DFT results

Q: What does r2SCAN+U give for SrMnVO5 [C2/c]?
A: The net magnetic moment is 0.00 μB per atom.

Q: What does r²SCAN give for Tl2WSe4 [Pnma]?
A: The net magnetic moment is 0.00 μB per atom.

Task: estimate the r²SCAN result for YCoNi4 [F-43m].
Answer: net magnetic moment 0.57 μB per atom

Q: What does r²SCAN give for Fe2Ru4AlGe [R-3m] (remark: the magnetic order is undecided)?
A: The net magnetic moment is 0.92 μB per atom.

Q: What does r2SCAN+rVV10 give for Ag2MgSnSe4 [I-42m]?
A: The net magnetic moment is 0.00 μB per atom.

Q: What does r²SCAN give for AgGeF3 [P21/c]?
A: The net magnetic moment is 0.00 μB per atom.

Q: What does r2SCAN+U+rVV10 give for TiW2O7 [Pc]?
A: The net magnetic moment is 0.00 μB per atom.

Task: estimate the r2SCAN+rVV10 result for PrB2O4Cl [P21] (remark: 4f moments left out).
Answer: net magnetic moment 0.00 μB per atom

Q: What does r2SCAN+rVV10 give for In3AsS6 [P21/m]?
A: The net magnetic moment is 0.00 μB per atom.

Task: estimate the r²SCAN result for TiV4CrGa2 [P42/mcm].
Answer: net magnetic moment 0.00 μB per atom

Q: What does r²SCAN give for K2Ba3Fe8Co2As10 [C2/m]?
A: The net magnetic moment is 0.00 μB per atom.

Q: What does r²SCAN give for MgNb2N4 [P3] (remark: the magnetic order is undecided)?
A: The net magnetic moment is 0.02 μB per atom.